MACE-MPA-0 (machine-learned potential) gives HfSnO₄ (space group C2/m) a formation energy of -2.7 eV per atom.